Computed values

Cs1 K1 Se4 Tl2 (space group I4, tetragonal); r²SCANh (remark: doubtful: it includes the strain energy of another functional's geometry); energy relative to the I422 order with 100% unlike pairs: -2.468 meV/atom